DFT results

cubic ZrOS(110) on top of rhombohedral SrCN₂(011̄2) by r2SCAN+rVV10 with HSE06 band edges → valence offset (film less substrate) 0.246 eV, conduction offset (film less substrate) -0.680 eV
R-3 CaSnF6(01-12) on F-43m SiC(111)B by r2SCAN+rVV10 with HSE06 band edges → valence offset (film less substrate) -3.68 eV, conduction offset (film less substrate) 2.06 eV
cubic antiperovskite Ca₃PN(110) on top of anti-Ruddlesden-Popper Ca₄P₂O(001) by r2SCAN+rVV10 with HSE06 band edges → valence offset (film less substrate) 0.708 eV, conduction offset (film less substrate) 0.291 eV
cubic KZnF₃(100) on top of cubic CaF₂(110), fit 2 by r2SCAN+rVV10 with HSE06 band edges → valence offset (film less substrate) 1.40 eV, conduction offset (film less substrate) -1.72 eV
hexagonal GaN(101̄0) on top of cubic ScN(100) by r2SCAN+rVV10 with HSE06 band edges → valence offset (film less substrate) -1.23 eV, conduction offset (film less substrate) 1.04 eV
rock-salt KF(100) on top of pyroxene-type BiGaO₃(001) by r2SCAN+rVV10 with HSE06 band edges → valence offset (film less substrate) -2.25 eV, conduction offset (film less substrate) 3.21 eV
P-6m2 GaSe(0001) on Cmcm BaPdS2(010), fit 2 by r2SCAN+rVV10 with HSE06 band edges → valence offset (film less substrate) -0.720 eV, conduction offset (film less substrate) -0.142 eV
cubic Si(110) on top of wurtzite-derived Zn₂PN₃(100) by r2SCAN+rVV10 with HSE06 band edges → valence offset (film less substrate) 2.02 eV, conduction offset (film less substrate) -1.07 eV
Fm-3m CaF2(110) on I4mm BaSrTi2O6(110) [perovskite (100)], fit 2 by r2SCAN+rVV10 with HSE06 band edges → valence offset (film less substrate) -3.06 eV, conduction offset (film less substrate) 3.12 eV
cubic AlSb(110) on top of rhombohedral RbSmS₂(101̄4) by r2SCAN+rVV10 with HSE06 band edges (remark: 4f levels left out) → valence offset (film less substrate) 1.61 eV, conduction offset (film less substrate) 0.0725 eV
hexagonal BN(0001) on top of tetragonal Ba₂ZrO₄(001), fit 2 by r2SCAN+rVV10 with HSE06 band edges → valence offset (film less substrate) -1.40 eV, conduction offset (film less substrate) -0.492 eV
cubic NaCl(110) on top of palmierite-type Ba₃V₂O₈(011̄2), fit 2 by r2SCAN+rVV10 with HSE06 band edges → valence offset (film less substrate) 0.0741 eV, conduction offset (film less substrate) 1.42 eV
cubic CaO(100) on top of rhombohedral YOF(0001) by r2SCAN+rVV10 with HSE06 band edges → valence offset (film less substrate) 1.77 eV, conduction offset (film less substrate) 0.421 eV
trigonal MgCl₂(0001) on top of InSe(0001) [P6̄m2] by r2SCAN+rVV10 with HSE06 band edges → valence offset (film less substrate) -3.28 eV, conduction offset (film less substrate) 2.62 eV
F-43m ZnS(110) on I41/a BaWO4(001) by r2SCAN+rVV10 with HSE06 band edges → valence offset (film less substrate) 2.48 eV, conduction offset (film less substrate) -0.334 eV
cubic SrF₂(111) on top of monoclinic ScTaO₄(010) by r2SCAN+rVV10 with HSE06 band edges → valence offset (film less substrate) -2.22 eV, conduction offset (film less substrate) 1.06 eV
P63/mmc MoS2(0001) on Immm Na2PtO2(001) by r2SCAN+rVV10 with HSE06 band edges → valence offset (film less substrate) -0.331 eV, conduction offset (film less substrate) -2.07 eV
cubic CaF₂(110) on top of trigonal SrSb₂O₆(112̄0) by r2SCAN+rVV10 with HSE06 band edges → valence offset (film less substrate) -1.89 eV, conduction offset (film less substrate) 2.74 eV
orthorhombic YAlO₃(001) on top of rhombohedral MgTiO₃(101̄4), fit 2 by r2SCAN+rVV10 with HSE06 band edges → valence offset (film less substrate) -0.113 eV, conduction offset (film less substrate) 1.98 eV
cubic SrCl₂(110) on top of rhombohedral Sr₂NI(0001) by r2SCAN+rVV10 with HSE06 band edges → valence offset (film less substrate) -0.930 eV, conduction offset (film less substrate) 2.92 eV
P-3m1 CaMg2Bi2(0001) on P213 ZrOS(100) by r2SCAN+rVV10 with HSE06 band edges → valence offset (film less substrate) 3.07 eV, conduction offset (film less substrate) 0.159 eV
orthorhombic BiVO₄(010) on top of wurtzite-derived Zn₂PN₃(100) by r2SCAN+rVV10 with HSE06 band edges → valence offset (film less substrate) -2.11 eV, conduction offset (film less substrate) -2.77 eV
cubic SrTiO₃(100) on top of tetragonal AlInP₂(100) [zincblende (110)], fit 3 by r2SCAN+rVV10 with HSE06 band edges → valence offset (film less substrate) -2.12 eV, conduction offset (film less substrate) -0.975 eV
Fm-3m CaO(100) on P-3m1 CaMg2N2(10-11) by r2SCAN+rVV10 with HSE06 band edges → valence offset (film less substrate) -1.91 eV, conduction offset (film less substrate) 0.0935 eV
rhombohedral GaF₃(101̄4) on top of cubic SiGe(110) by r2SCAN+rVV10 with HSE06 band edges → valence offset (film less substrate) -6.98 eV, conduction offset (film less substrate) -0.228 eV
cubic CaO(100) on top of cubic RuSi(100) by r2SCAN+rVV10 with HSE06 band edges → valence offset (film less substrate) -1.95 eV, conduction offset (film less substrate) 2.67 eV
cubic CaSe(100) on top of tetragonal AlInAs₂(100) [zincblende (110)], fit 2 by r2SCAN+rVV10 with HSE06 band edges → valence offset (film less substrate) -0.642 eV, conduction offset (film less substrate) 0.807 eV
rhombohedral ScCl₃(0001) on top of cubic BaS(100) by r2SCAN+rVV10 with HSE06 band edges → valence offset (film less substrate) -3.72 eV, conduction offset (film less substrate) -1.63 eV
trigonal La₂O₂S(0001) on top of trigonal Ac₂O₃(0001) by r2SCAN+rVV10 with HSE06 band edges → valence offset (film less substrate) 0.541 eV, conduction offset (film less substrate) -0.257 eV
Fm-3m Xe(110) on R-3m RbTbS2(10-14) by r2SCAN+rVV10 with HSE06 band edges (remark: 4f levels left out) → valence offset (film less substrate) -2.97 eV, conduction offset (film less substrate) 0.876 eV
cubic Na₂Se(111) on top of rhombohedral KPrS₂(0001) by r2SCAN+rVV10 with HSE06 band edges (remark: 4f levels left out) → valence offset (film less substrate) 0.678 eV, conduction offset (film less substrate) 0.550 eV
cubic LiCl(100) on top of monoclinic TaON(100) by r2SCAN+rVV10 with HSE06 band edges → valence offset (film less substrate) -1.23 eV, conduction offset (film less substrate) 3.59 eV